Computed values

With HSE06 ΔSCF on r2SCAN geometries, we obtain for B on N's site next to Be on B's site in h-BN in P63/mmc (at the measured lattice, charge +3, atom: N with 4 B at 1.54 to 1.58 Å, 1.5 Å from the defect) (remark: such values missed their lab check) a N 1s BE shift vs. pristine crystal of 4.56 eV.

With RPBE ΔSCF on r2SCAN+rVV10 geometries, we obtain for an N atom (in C2H6N; bonded to 2 C, and to 2 Ru of the surface) of reacted Ta(NMe2)5 (split into C8H24N4Ta (on Ru) and C2H6N (on Ru)) on clean Ru(0001) (coverage 0.99 per nm²) (remark: not checked against measurements; other products may be lower) a core-level N 1s binding-energy shift (relative to N bonded to 2 C and Ta in gaseous Ta(NMe2)5, a mean over 5 such atoms, after adding the adsorbate-free surface's work function) of 0.61 eV.

Calculations on a substitutional germanium impurity at the silicon site (GeSi) in sinoite (disilicon dinitride oxide) (charge -2, atom: N with 2 Si at 1.68 Å and 1 Ge at 2.04 Å, 1.8 Å from the defect) with PBEsol ΔSCF on r2SCAN geometries (remark: such values missed their lab check; metastable, as the same atoms form a lower defect) yield a N 1s BE shift vs. pristine crystal of -2.49 eV.

Calculations on a substitutional rhenium impurity at the gallium site (ReGa) in GaN (gallium mononitride) (charge +4, atom: N with 1 Re at 1.83 Å and 3 Ga at 2.14 Å, 1.8 Å from the defect) with HSE06 ΔSCF on r2SCAN geometries (remark: such values missed their lab check; less sure, as charge may have moved towards the hole) yield a N 1s BE shift vs. pristine crystal of 3.04 eV.

Calculations on an N atom (bonded to 6 Ta at 2.17 to 2.30 Å; 3.1 Å from the defect's centre; 2.2 Å into the electrode from the electrode's other outer plane) at an N vacancy (4.4 Å into the electrode from the electrode's outer plane) in a stack of TaN(001)–amorphous HfO<sub>2</sub>–TaN(001) junction with O added at an areal density of 4.8 nm⁻² with PBEsol ΔSCF on r2SCAN geometries (remark: atoms' shifts narrowly missed their lab check; one small model of the interface; the stack has a lower, rebuilt form) yield a ΔE<sub>B</sub>(N 1s) relative to the same atom in the defect-free system of -0.16 eV, a N 1s core-level shift in the initial-state approximation, with respect to the same atom in the absence of the defect of -0.14 eV and a final-state contribution to the N 1s core-level shift relative to the same atom without the defect of -0.02 eV.

Calculations on an N atom (in C8H20HfN2; bonded to 2 C and Hf, and to Hf of the surface) of the adsorbed product of the step O-H* + O-Hf(NEt2)3* → (O)2Hf(NEt2)2* + HNEt2 (earlier: Hf(NEt2)4 binds at O-H and loses NEt2 as HNEt2) on hydroxylated m-HfO<sub>2</sub>(-111) slab with 2.3 singly coordinated and 2.3 bridge-bonded OH groups per nm² of surface (coverage 0.76 per nm²) with r2SCAN ΔSCF on r2SCAN+rVV10 geometries (remark: not checked against measurements; the product may have lower forms) yield a core-level N 1s binding-energy shift relative to N bonded to 2 C and Hf in gaseous Hf(NEt2)4 of 0.13 eV.

With r2SCAN ΔSCF on r2SCAN+rVV10 geometries, we obtain for an N atom (in C8H24N4Ta; bonded to 2 C and Ta, and to Ge of the surface) of the adsorbed product of the step Ta(NMe2)5 → Ta(NMe2)4* + NMe2* on bare Ge(100) p(2×2) surface with tilted dimers (coverage 0.78 per nm²) (remark: not checked against measurements; the product may have lower forms) a N 1s binding energy shift with respect to N bonded to 2 C and Ta in gaseous pentakis(dimethylamido)tantalum, average of 5 such atoms of 1.44 eV, an initial-state term of the N 1s BE shift, ref. N bonded to 2 C and Ta in gaseous Ta(NMe2)5 (average of 5 such atoms) of 3.36 eV and a core-hole screening contribution to the nitrogen 1s shift relative to N bonded to 2 C and Ta in gaseous Ta(NMe2)5, mean of 5 such atoms of -1.92 eV.

Calculations on an N atom (in C11H22HfN3; bonded to 2 C and Hf, and to Si of the surface; one of 2 alike) of reacted HfCp(NMe2)3 (split into C11H22HfN3 (on N and Si) and H (on N)) on beta-Si<sub>3</sub>N<sub>4</sub> (0001) (clean surface) (coverage 0.67 per nm²) with r2SCAN ΔSCF on r2SCAN+rVV10 geometries (remark: not checked against measurements; the surface is metastable, as it has a lower form; other products may be lower) yield a core-level shift of N 1s, referenced to N bonded to 2 C and Hf in isolated HfCp(NMe2)3, mean of 3 such atoms of 1.75 eV, an initial-state part of the N 1s shift relative to N bonded to 2 C and Hf in gaseous HfCp(NMe2)3, a mean over 3 such atoms of 2.78 eV and a final-state component of the N 1s XPS shift relative to N with 2 C and Hf neighbors in gaseous cyclopentadienyltris(dimethylamido)hafnium, a mean over 3 such atoms of -1.03 eV.

Calculations on an N atom (in C2H6N; bonded to 2 C, and to 2 Ta of the surface) of the adsorbed product of the step Ti(NMe2)4 → Ti(NMe2)3* + NMe2* on clean Ta(110) (coverage 0.81 per nm²) with PBEsol ΔSCF on r2SCAN+rVV10 geometries (remark: not checked against measurements; the product may have lower forms) yield a N 1s binding energy shift with respect to N bound to 2 C and one Ti in gas-phase TDMAT (work function of the adsorbate-free surface added) of 0.62 eV.

Calculations on an N atom (in C16H41N4Ta; bonded to H, 2 C and Ta) of reacted Ta(NtBu)(NEt2)3 (turned into C16H41N4Ta (with H2 from the slab, on O)) on Al<sub>2</sub>O<sub>3</sub> (amorphous, 7.2 surface OH per nm²) (coverage 0.45 per nm²) with HSE06 ΔSCF on r2SCAN+rVV10 geometries (remark: not checked against measurements; one small patch, and a learned potential made the glass; the surface is metastable, as it has a lower form; other products may be lower) yield a core-level N 1s binding-energy shift relative to N bonded to 2 C and Ta in gaseous Ta(NtBu)(NEt2)3 of 2.17 eV.

Calculations on an N atom (in NH2; bonded to 2 H, and to 2 Cu of the surface) of the adsorbed product of the step NH3 → NH2* + H* (NH3 dissociates at a bond to H) on clean Cu(100) (coverage 0.99 per nm²) with r2SCAN ΔSCF on r2SCAN+rVV10 geometries (remark: not checked against measurements; the product may have lower forms) yield an E<sub>B</sub>(N 1s) + Φ(adsorbate-free surface) − E<sub>B</sub>(N 1s of N bonded to 3 H in gas-phase NH<sub>3</sub>) of -3.38 eV, an initial-state N 1s binding energy shift (vs. N bound to 3 H in gaseous NH<sub>3</sub>, work function of the adsorbate-free surface added) of 0.99 eV and a final-state (FS) term of the N 1s CLS (ref. N bound to 3 H in NH<sub>3</sub> gas, adsorbate-free surface WF added) of -4.37 eV.

With r2SCAN ΔSCF on r2SCAN+rVV10 geometries, we obtain for an N atom (in C6H18N3Ti; bonded to 2 C and Ti) of the adsorbed product of the step Ti(NMe2)4 → Ti(NMe2)3* + NMe2* on clean Pd(111) (coverage 0.95 per nm²) (remark: not checked against measurements; the product may have lower forms) a N 1s binding energy shift with respect to N bound to 2 C and one Ti in gas-phase TDMAT (work function of the adsorbate-free surface added) of 0.21 eV, an initial-state part of the N 1s shift (relative to N bonded to 2 C and Ti in gaseous Ti(NMe2)4, after adding the adsorbate-free surface's work function) of 2.07 eV and a final-state (screening) part of the N 1s shift (relative to N bonded to 2 C and Ti in gaseous Ti(NMe2)4, after adding the adsorbate-free surface's work function) of -1.86 eV.

Calculations on an N atom (bonded to 1 Al at 1.87 Å and 3 Ga at 1.92 to 1.95 Å; 3.1 Å from the defect's centre; 3.9 Å into the Al0.25Ga0.75N from the interface at the metal face (0001) of Al0.25Ga0.75N) at a Ga dangling bond (backed by three N) with Si in place of the Ga (charge +1; spin moment 1 μB; 0.8 Å into the Al0.25Ga0.75N from the interface at the metal face (0001) of Al0.25Ga0.75N) in a stack of SiO<sub>2</sub>/Al<sub>0.25</sub>Ga<sub>0.75</sub>N system (polar Al<sub>0.25</sub>Ga<sub>0.75</sub>N orientations) with HSE06 ΔSCF (remark: atoms' shifts narrowly missed their lab check; one small model of the interface; the mean of any spin-split line) yield a N 1s core-level shift relative to the mean binding energy inside defect-free Al<sub>0.25</sub>Ga<sub>0.75</sub>N of 0.43 eV.

With PBEsol ΔSCF on r2SCAN+rVV10 geometries, we obtain for an N atom (in C6H6N; bonded to H and C, and to C of the surface; accepting an H bond from O, donating an H bond to O) of reacted aniline (split into C7H9N (with CH3 from the slab, with no bond to the surface) and H (on O)) on α-cristobalite SiO<sub>2</sub>(101) surface with 4.9 OCH<sub>3</sub> groups per nm² (coverage 0.61 per nm²) (remark: not checked against measurements; other products may be lower) a ΔBE(N 1s) vs. N bonded to 2 H and C in C6H5NH2(g) of -1.26 eV.

Calculations on the yttrium–oxygen complex (YAl–ON) in AlN (aluminium nitride) (charge +1, atom: N with 3 Al at 1.87 to 1.88 Å and 1 Y at 2.19 Å, 2.2 Å from the defect) with r2SCAN ΔSCF (remark: such values missed their lab check) yield a N 1s BE shift vs. pristine crystal of 0.07 eV, an initial-state N 1s binding-energy shift with respect to the pristine crystal of 0.21 eV and a screening contribution to the N 1s binding-energy shift with respect to the pristine crystal of -0.14 eV.

Calculations on an N atom (in NH2; bonded to 2 H, and to 3 Ti of the surface) of the adsorbed product of the step NH3 → NH2* + H* (NH3 dissociates at a bond to H) on bare Ti(0001) (coverage 0.84 per nm²) with PBEsol ΔSCF on r2SCAN+rVV10 geometries (remark: not checked against measurements; the product may have lower forms) yield an E<sub>B</sub>(N 1s) + Φ(adsorbate-free surface) − E<sub>B</sub>(N 1s of N bonded to 3 H in gas-phase NH<sub>3</sub>) of -2.49 eV.

Calculations on an N atom (in a molecule with no bond to the surface; bonded to H, C and N; donating an H bond to O) of intact adsorbed 1,2,4-triazole on (OH + H)/Si(100)-(2×1) (one pair per dimer, all OH on one side of the row) (coverage 0.85 per nm²) with PBEsol ΔSCF on r2SCAN+rVV10 geometries (remark: not checked against measurements; the surface is metastable, as it has a lower form) yield a core-level N 1s binding-energy shift (relative to N bonded to H, C and N in gaseous triazole) of -1.77 eV.

With HSE06 ΔSCF on r2SCAN+rVV10 geometries, we obtain for an N atom (bonded to 2 C and Hf; one of 2 alike) of intact adsorbed HfCp(NMe2)3 on bare GaAs (110) substrate (coverage 0.74 per nm²) (remark: not checked against measurements) a core-level shift of N 1s, referenced to N bonded to 2 C and Hf in isolated HfCp(NMe2)3, mean of 3 such atoms of 0.24 eV.

Calculations on an N atom (bonded to C and W, and to Ta of the surface) of intact adsorbed W(NtBu)2(NMe2)2 on clean c-TaN(100) with a distorted structure (coverage 0.65 per nm²) with RPBE ΔSCF on r2SCAN+rVV10 geometries (remark: not checked against measurements; the thin slab distorts; the surface is metastable, as it has a lower form; the slab is probably too thin, so it may be 0.4 eV off; at best metastable, as a reacted form is lower; a bond of the surface opens) yield a core-level N 1s binding-energy shift (relative to N bonded to C and W in gaseous W(NtBu)2(NMe2)2, after adding the adsorbate-free surface's work function) of -1.14 eV.

Calculations on an N atom (bonded to 2 Si at 1.73 to 1.74 Å and 1 Ga at 1.88 Å; 0.0 Å from the defect's centre; 1.1 Å into the amorphous Si3N4 from the interface at the Ga face (0001) of GaN) at an N dangling bond (backed by two Si and one Ga) (charge -1; 1.1 Å into the amorphous Si3N4 from the interface at the Ga face (0001) of GaN) in a stack of Si<sub>3</sub>N<sub>4</sub>/GaN system (polar GaN orientations) with PBEsol ΔSCF on HSE06 geometries (remark: atoms' shifts narrowly missed their lab check; one small model of the interface; includes this model's interface dipole) yield a N 1s core-level shift relative to the mean binding energy inside defect-free GaN of -1.43 eV, an initial-state term of the N 1s XPS chemical shift, measured from the mean peak position within the GaN layer of the defect-free model of -2.03 eV and a screening part of ΔBE(N 1s) vs. avg. BE inside defect-free GaN of 0.60 eV.

Calculations on an N atom (bonded to 2 C and Ta; N-C 1.45 to 1.46 Å, N-Ta 2.05 Å) of intact adsorbed Ta(NMe2)5 on clean (010) face of orthorhombic NiSi (Pnma, shortest axis b) (coverage 0.44 per nm²) with RPBE ΔSCF on r2SCAN+rVV10 geometries (remark: not checked against measurements; the thin slab distorts; the surface is metastable, as it has a lower form; at best metastable, as a reacted form is lower; a charge-transfer final state, so the main line may lie higher) yield a core-level N 1s binding-energy shift (relative to N bonded to 2 C and Ta in gaseous Ta(NMe2)5, a mean over 5 such atoms, after adding the adsorbate-free surface's work function) of 0.52 eV.

With r2SCAN ΔSCF on r2SCAN+rVV10 geometries, we obtain for an N atom (bonded to 2 C and Zr; one of 2 alike) of intact adsorbed Zr(NMe2)4 on pristine monoclinic ZrO<sub>2</sub>(-111) (coverage 0.75 per nm²) (remark: not checked against measurements; at best metastable, as a reacted form is lower) a ΔE<sub>b</sub>(N 1s) vs. gas-phase Zr[N(CH3)2]4 (N bonded to 2 C and Zr) of -0.55 eV, a N 1s core-level shift in the initial-state approximation, referenced to N with 2 C and one Zr as bonded neighbors in gaseous Zr[N(CH3)2]4 of 0.42 eV and a final-state (screening) part of the N 1s shift relative to N bonded to 2 C and Zr in gaseous Zr(NMe2)4 of -0.97 eV.

Calculations on an N atom (bonded to H and 2 C) of gaseous pyrrolidine (isolated molecule) with CCSD(T) with a fixed core hole on r2SCAN+rVV10 geometries yield a nitrogen 1s core-electron binding energy shift (ΔCEBE) from N bonded to 3 H in gaseous NH<sub>3</sub> of -0.92 eV.

With r2SCAN ΔSCF on r2SCAN+rVV10 geometries, we obtain for an N atom (in C4H12NSi; bonded to 2 C and Si) of the adsorbed product of the step Si-H* + SiH2(NEt2)2 → Si-SiH2(NEt2)* + HNEt2 on Si<sub>0.5</sub>Ge<sub>0.5</sub>(100)-2×1 with 1 ML of H (one on every dimer atom) (coverage 0.82 per nm²) (remark: not checked against measurements; one random arrangement of the alloy; the product may have lower forms) a ΔBE(N 1s) relative to N bonded to 2 C and Si in vapor-phase SiH2(NEt2)2 of -0.78 eV, an initial-state part of the N 1s shift (relative to N bonded to 2 C and Si in gaseous SiH2(NEt2)2) of 0.64 eV and a final-state (screening) part of the N 1s shift (relative to N bonded to 2 C and Si in gaseous SiH2(NEt2)2) of -1.42 eV.

With r2SCAN ΔSCF, we obtain for N on O's site next to interstitial H in HfSiO4 in I41/amd (charge +2, atom: N with 1 H at 1.03 Å, 1 O at 1.51 Å, 1 Si at 1.83 Å and 1 Hf at 2.20 Å, part of the defect) (remark: such values missed their lab check) a N 1s core-level binding energy shift relative to substitutional N on the O site in charge state -1 of 6.65 eV, an initial-state contribution to the N 1s core-level shift relative to substitutional N on the O site in charge state -1 of 6.16 eV and a final-state contribution to the N 1s core-level shift relative to N on the O site in charge state -1 of 0.49 eV.

Calculations on an N atom (bonded to 2 C and Hf) of intact adsorbed Hf(NEtMe)4 on bare MgO (100) substrate (coverage 0.71 per nm²) with r2SCAN ΔSCF on r2SCAN+rVV10 geometries (remark: not checked against measurements) yield a N 1s core-electron binding energy (CEBE) relative to that of N with 2 C and one Hf as bonded neighbors in the free TEMAH molecule of -1.00 eV, an initial-state N 1s binding energy shift with respect to N bound to 2 C and Hf in gaseous TEMAH of -0.26 eV and a relaxation contribution to the N 1s chemical shift, referenced to N bonded to 2 C and one Hf in the free Hf(NEtMe)4 molecule of -0.74 eV.

With PBEsol ΔSCF on HSE06 geometries, we obtain for an N atom (bonded to 3 Ga at 1.85 to 1.86 Å; 0.0 Å from the defect's centre; 1.1 Å into the GaN from the interface at the N face (000-1) of GaN) at an N dangling bond (backed by three Ga) (charge -1; 1.1 Å into the GaN from the interface at the N face (000-1) of GaN) in a stack of Al<sub>2</sub>SiO<sub>5</sub> layer on the (0001) surface of GaN (remark: atoms' shifts narrowly missed their lab check; one small model of the interface) a ΔE<sub>B</sub>(N 1s) relative to the same atom in the defect-free system of -2.43 eV, a N 1s core-level shift in the initial-state approximation, with respect to the same atom in the absence of the defect of -1.94 eV and a final-state contribution to the N 1s core-level shift relative to the same atom without the defect of -0.49 eV.

Calculations on an N atom (bonded to 3 Si at 1.66 to 1.76 Å; 5.3 Å from the defect's centre; 5.4 Å into the amorphous Si3N4 from the interface at the metal face (0001) of Al0.25Ga0.75N) at an N vacancy (charge -1; 3.7 Å into the amorphous Si3N4 from the interface at the N face (000-1) of Al0.25Ga0.75N) in a stack of Si<sub>3</sub>N<sub>4</sub>/Al<sub>0.25</sub>Ga<sub>0.75</sub>N system (polar Al<sub>0.25</sub>Ga<sub>0.75</sub>N orientations) with HSE06 ΔSCF (remark: atoms' shifts narrowly missed their lab check; one small model of the interface) yield a ΔE<sub>B</sub>(N 1s) relative to the same atom in the defect-free system of -0.10 eV.